{"compound": "(100)-oriented tetragonal Ge₂LaNiPd surface", "space_group": "No. 129", "system": "8.4 Å film", "method": "r²SCAN", "mean density of states in a window of roughly ±0.2 eV centred on E_F [states/eV per atom]": 0.449}
{"compound": "(11-20)-oriented rhombohedral AsCTi₂ surface", "space_group": "No. 166", "system": "7.9 Å film", "method": "BEEF-vdW", "mean density of states in a window of roughly ±0.2 eV centred on E_F [states/eV per atom]": 0.404}
{"compound": "Sr2PtSn6", "space_group": "P-3m1", "method": "BEEF-vdW", "mean density of states in a window of roughly ±0.2 eV centred on E_F [states/eV per atom]": 0.453}
{"compound": "Sb₂Sc₃Te", "system": "(010) film, about 12 Å thick ({110} on the underlying cubic axes), with Bi for the outermost Sb", "method": "HSE", "mean density of states in a window of roughly ±0.2 eV centred on E_F [states/eV per atom]": 0.491}
{"compound": "(100)-oriented tetragonal Au₂RhSc surface", "space_group": "No. 139", "system": "3.9 Å film", "method": "DFT-LDA", "remark": "doubtful", "mean density of states in a window of roughly ±0.2 eV centred on E_F [states/eV per atom]": 0.481}
{"compound": "Fe3Co2Pt4Ni", "space_group": "Pmm2", "method": "HSE12s", "mean density of states in a window of roughly ±0.2 eV centred on E_F [states/eV per atom]": 0.297, "spin polarization near E_F [%]": -34.61, "highest spin moment of any atom [μ_B]": 3.736}
{"compound": "(0001)-oriented rhombohedral gallium antimonide surface", "space_group": "No. 166", "system": "14.2 Å film", "method": "DFT-LDA", "mean density of states in a window of roughly ±0.2 eV centred on E_F [states/eV per atom]": 0.637}
{"compound": "tetragonal Ge₂Ti₂V", "space_group": "No. 127", "method": "r²SCAN+D3(BJ)-ATM", "mean density of states in a window of roughly ±0.2 eV centred on E_F [states/eV per atom]": 0.529}
{"compound": "hexagonal GeSi₂Ti₆", "space_group": "No. 189", "method": "rVV10", "mean density of states in a window of roughly ±0.2 eV centred on E_F [states/eV per atom]": 0.631}
{"compound": "(100)-oriented orthorhombic GaRh₃ surface", "space_group": "No. 59", "system": "6.6 Å film", "method": "r²SCAN+SOC", "mean density of states in a window of roughly ±0.2 eV centred on E_F [states/eV per atom]": 1.128}
{"compound": "WRu3", "space_group": "I4/mmm", "method": "HSE", "mean density of states in a window of roughly ±0.2 eV centred on E_F [states/eV per atom]": 0.640, "average Fermi velocity [10⁵ m/s]": 6.242}
{"compound": "Sn", "space_group": "P63/mmc", "method": "GGA-PBEsol", "mean density of states in a window of roughly ±0.2 eV centred on E_F [states/eV per atom]": 0.050}
{"compound": "(010)-oriented orthorhombic Al₂GaHf₃PdRh₂ surface", "space_group": "No. 38", "system": "6.2 Å film", "method": "r²SCAN", "mean density of states in a window of roughly ±0.2 eV centred on E_F [states/eV per atom]": 0.992}
{"compound": "BCr₂Pt₆", "system": "(111) film, about 14 Å thick (on the ordered crystal's own axes)", "method": "GGA-PBEsol", "mean density of states in a window of roughly ±0.2 eV centred on E_F [states/eV per atom]": 0.948, "spin polarization near E_F [%]": 69.63, "highest spin moment of any atom [μ_B]": 3.380}
{"compound": "(110)-oriented tetragonal Ir₄NiY₅ surface", "space_group": "No. 123", "system": "9.4 Å film", "method": "r²SCAN+rVV10", "mean density of states in a window of roughly ±0.2 eV centred on E_F [states/eV per atom]": 0.560}
{"compound": "(010)-oriented orthorhombic AsNbP₂Ta₂ surface", "space_group": "No. 38", "system": "19.9 Å film", "method": "r²SCAN", "mean density of states in a window of roughly ±0.2 eV centred on E_F [states/eV per atom]": 0.255}
{"compound": "(111)-oriented cubic Ga₂NSc₆ surface", "space_group": "No. 225", "system": "20.1 Å film", "method": "DFT-LDA", "mean density of states in a window of roughly ±0.2 eV centred on E_F [states/eV per atom]": 0.966}
{"compound": "(100)-oriented tetragonal AuCaCuGe₂ surface", "space_group": "No. 119", "system": "10.6 Å film", "method": "HSE", "mean density of states in a window of roughly ±0.2 eV centred on E_F [states/eV per atom]": 0.357}
{"compound": "calcium", "system": "(0001) film, about 13 Å thick, with La for the outermost Ca", "method": "EV93", "mean density of states in a window of roughly ±0.2 eV centred on E_F [states/eV per atom]": 2.420}
{"compound": "(001)-oriented tetragonal CuNi surface", "space_group": "No. 141", "system": "8.7 Å film", "method": "HSE", "mean density of states in a window of roughly ±0.2 eV centred on E_F [states/eV per atom]": 0.169, "spin polarization near E_F [%]": 18.36, "highest spin moment of any atom [μ_B]": 0.933}
{"compound": "tetragonal AuBi₂Ca", "space_group": "No. 139", "method": "HSE", "mean density of states in a window of roughly ±0.2 eV centred on E_F [states/eV per atom]": 0.467}
{"compound": "(100)-oriented tetragonal Hf₅N₄ surface", "space_group": "No. 87", "system": "14.2 Å film", "method": "HSE12", "mean density of states in a window of roughly ±0.2 eV centred on E_F [states/eV per atom]": 0.322}
{"compound": "SrLa4Ag5", "system": "(110) film, about 8 Å thick, with Cd for the outermost Ag", "method": "BEEF-vdW", "mean density of states in a window of roughly ±0.2 eV centred on E_F [states/eV per atom]": 1.337}
{"compound": "monoclinic SZn₂Zr₄", "space_group": "No. 12", "method": "r²SCAN", "mean density of states in a window of roughly ±0.2 eV centred on E_F [states/eV per atom]": 0.841}
{"compound": "(001)-oriented tetragonal AuCu₂ surface", "space_group": "No. 141", "system": "11.5 Å film", "method": "optB86b-vdW", "mean density of states in a window of roughly ±0.2 eV centred on E_F [states/eV per atom]": 0.269}
{"compound": "Nb3VN4", "space_group": "P3m1", "system": "(11-20) surface, 7.8 Å film", "method": "DFT-LDA", "mean density of states in a window of roughly ±0.2 eV centred on E_F [states/eV per atom]": 0.444}
{"compound": "(101)-oriented tetragonal Ga₃Rh₂Ru surface", "space_group": "No. 123", "system": "8.5 Å film", "method": "HISS", "mean density of states in a window of roughly ±0.2 eV centred on E_F [states/eV per atom]": 0.292}
{"compound": "(001)-oriented monoclinic Br₄Cl₂IrK₂ surface", "space_group": "No. 12", "system": "11.7 Å film", "method": "r²SCAN", "mean density of states in a window of roughly ±0.2 eV centred on E_F [states/eV per atom]": 0.439, "spin polarization near E_F [%]": -90.60, "highest spin moment of any atom [μ_B]": 0.581}
{"compound": "ZrTi4Ir", "space_group": "C2/m", "system": "(010) surface, 9.0 Å film", "method": "r²SCAN", "mean density of states in a window of roughly ±0.2 eV centred on E_F [states/eV per atom]": 1.160}
{"compound": "(11-20)-oriented rhombohedral CoFe₅Mn₂ surface", "space_group": "No. 160", "system": "6.0 Å film", "method": "GGA-PBEsol", "remark": "doubtful", "mean density of states in a window of roughly ±0.2 eV centred on E_F [states/eV per atom]": 1.361, "spin polarization near E_F [%]": -5.43, "highest spin moment of any atom [μ_B]": 3.040}
{"compound": "VPd2", "system": "(100) film, about 12 Å thick, with Cu for the outermost Pd", "method": "HSE", "mean density of states in a window of roughly ±0.2 eV centred on E_F [states/eV per atom]": 0.495}
{"compound": "Zr2TaMoC4", "space_group": "R3m", "system": "(11-20) surface, 8.0 Å film", "method": "HSE", "mean density of states in a window of roughly ±0.2 eV centred on E_F [states/eV per atom]": 0.210}